Computed values

- the gas-phase dissociation Mo(iPr)Cl5 → MoCl5 + iPr: B2GP-PLYP-D3(BJ)//ωB97X-D3(BJ) (remark: not checked against measurements) bond dissociation energy at 0 K 0.69 eV
- amorphous In-Ga-Zn oxide (In:Ga:Zn = 1:2:1), O atom (bonded to 2 In and 1 Ga; 2.99 Å from the defect) at interstitial H (charge +1; as a hydroxyl; nearest metals In at 2.7 Å, Ga at 2.9 Å, In at 2.9 Å, Ga at 3.2 Å and Ga at 3.3 Å): LAK on r2SCAN geometries (remark: such values missed their lab check; a learned potential made the glass; includes a lasting rearrangement of the glass) C_Q (e²qQ/h) of ¹⁷O 4.99 MHz
- Ni2Si [Pnma], r2SCAN structure, axes b < a < c: r2SCAN + Boltzmann transport with a constant mean free path (remark: not checked against measurements) three-axis-averaged transverse orbital Δρ/ρ(0) at Bℓ = 100 T nm (ℓ the mean free path) 0.96 %, three-axis-averaged transverse orbital Δρ/ρ(0) at Bℓ = 1000 T nm (ℓ the mean free path) 22 %, orbital Δρ_∥/ρ_0 averaged over three axes at Bℓ = 100 T·nm 0.62 %, orbital Δρ_∥/ρ_0 averaged over three axes at Bℓ = 1000 T·nm 13 %
- gas-phase reaction GaH2Me → GaH + CH4: ωB97M-V//PBE0-D3(BJ) in PySCF (remark: not checked against measurements) reaction enthalpy ΔH_r at T = 298 K 51.0 kJ mol⁻¹
- amorphous Ga-Zn-O with Ga:Zn = 1:2, Zn atom (neighbours O at 1.95, 2.01, 2.06, 2.09 and 2.30 Å; nearest metal Zn at 2.81 Å; 7.2 Å from the defect) at an O vacancy holding one H (charge 0; as H on metal; the missing O was bonded to 4 Zn; nearest metals Zn at 1.7 Å, Zn at 2.0 Å, Zn at 2.3 Å, Zn at 2.7 Å and Zn at 3.2 Å): r2SCAN (remark: a learned potential made the glass; it may ionize in a larger cell; this form is never the stable one in HSE06) spin-up minus spin-down s-electron count in the atomic PAW sphere 0.003 electrons, spin-up minus spin-down p occupancy of the atom's PAW sphere 0.002 electrons, d-orbital spin population in the atom's PAW sphere 0.001 electrons
- gas-phase ion-pair dissociation e⁻ + OsO3F2 → OsO3F⁺ + F⁻ + e⁻: r2SCAN-D4//ωB97X-D3(BJ) (remark: not checked against measurements) thermochemical threshold E_th(0 K) 9.41 eV
- non-crystalline HfO2 with 6.7 surface OH groups per square nanometer, reaction [I]* + Hf(NMe2)4 → NMe2* + [I]Hf(NMe2)3 (Hf(NMe2)4 = tetrakis(dimethylamido)hafnium) at a full inhibitor layer of iodoethane (bound by EtI → C2H5* + I*; 1.7 per nm²), 1.19 nm² periodic slab, gas held at 10 Pa: transition-state theory on optB88-vdW//r2SCAN+rVV10 (remark: not checked against measurements; crowded by its periodic images; from a constrained structure, not a true saddle; one patch of a glass that a learned potential made; the constraint may raise the top; with estimated vibrations) log10 k_fwd (k_fwd in s⁻¹, adsorbed reactant) at 250 °C 8.9
- wurtzite AlN carrying Be on the cation sublattice at 2.08% site occupancy and O on the anion sublattice at 2.08% site occupancy, fully relaxed, one Al47BeN47O SQS, lowest unconstrained polarization switching pathway found for 48 f.u.: r2SCAN+rVV10 (remark: not checked against measurements) polarisation switching barrier 91.1 meV per formula unit
- tetragonal (P42/nmc) HfO2 with Si on 6.25% of the cation sites, with the dopants filling adjacent cation planes in turn, normal to the polar phase's b axis, stress-free, Hf30Si2O64 cell: r2SCAN (remark: the same calculation in r2SCAN+rVV10 missed its lab check; the tetragonal cell is distorted, and is tetragonal only on average; functionals disagree widely; the atoms moved further after the cell was relaxed, which leaves some stress) mean static relative permittivity at constant strain 38.4, lowest principal clamped static permittivity ε^S 18.8, middle principal static relative permittivity at fixed strain 44.1, largest principal low-frequency dielectric constant, clamped (fixed strain) 52.3
- α-GaN, Pt at an interstitial site (Pt_i), total magnetization (μB): 0 for q = +2, 1 for q = +1: HSE06 (remark: such values missed their lab check) E_rel (q = +2, from the q = +1 geometry) 1.08 eV, Huang–Rhys factor on the q = +2 potential energy surface, starting from the q = +1 structure 52, effective phonon frequency ħΩ for charge state +2 in the +2/+1 configuration coordinate diagram 18 meV, E_rel (q = +1, from the q = +2 geometry) 0.73 eV, Huang–Rhys factor on the q = +1 potential energy surface, starting from the q = +2 structure 43, effective phonon frequency ħΩ for charge state +1 in the +2/+1 configuration coordinate diagram 14 meV
- the gas-phase dissociative electron attachment e⁻ + C4F10 → n-C3F7⁻ + CF3, parent molecule: decafluorobutane: PBE0-D3(BJ)//ωB97X-D3(BJ) (remark: not checked against measurements) thermochemical threshold E_th(0 K) 1.86 eV
- reaction Rh(EtCp)(cod)* + O* → Rh(cyclo[C(CHCH3)CHCHCHCH])(cod)* + OH* on Rh(111), cod: 1,5-cyclooctadiene: RPBE//rev-vdW-DF2 (remark: the barrier may be too low, as DFT didn't follow the whole path) activation energy relative to the separately adsorbed reactants 1.14 eV
- NH/CoAl(110), Al/Co-terminated surface, 0.91 nm² surface supercell: optB88-vdW//rev-vdW-DF2 (remark: not checked against measurements; the program warned about an electronic state) mean reaction energy per adsorbate for forming the adlayer from NH3(g) and H2(g), at 11.0 nm⁻² -0.34 eV
- on Mo(321), the step SiH2OC(CH3)(CHC(CH3)(O))(a) → acac(a) + SiH2(a), acac: acetylacetonate: harmonic transition-state theory on optB88-vdW//rev-vdW-DF2 (remark: the same calculation in rev-vdW-DF2 missed its lab check on barriers) lg(k_fwd/s⁻¹) at 200 °C 8.0, lg(k_fwd/s⁻¹) at 300 °C 9.0, lg(k_fwd/s⁻¹) at 400 °C 9.7, log₁₀(k_−1/s⁻¹), reverse step, per site with θ = 1 for each reacting adsorbate, T = 300 °C 2.7
- Si at the coincidence interface of Rh(111) with β-Si3N4(0001), one solute atom per 1.56 nm², matched at 25:3 surface cells, rotated by 30°, Si3N4 strained by 2% and 2%: r2SCAN (remark: not checked against measurements; an idealized interface, with no sites tried inside the Si3N4; the host has moments that may be an artifact) fracture-surface segregation energy of a solute in Rh, from a bulk substitutional site to the Rh fracture surface, negative if bound -0.60 eV
- Ti-substituted Pca2₁ ZrO2, 12.5% of cation sites, Zr28Ti4O64 SQS (one configuration), (001) film, in-plane strain +2% biaxial, single domain, long axis labelled 1, polarization axis labelled 3 with its sense taken from the fluorite parent: r2SCAN+rVV10 (remark: the polar phase is strongly distorted) clamped-ion piezoelectric stress constant e33 0.53 C m⁻², e33 (internal-strain contribution) -4.27 C m⁻², clamped-ion elastic stiffness C33 417 GPa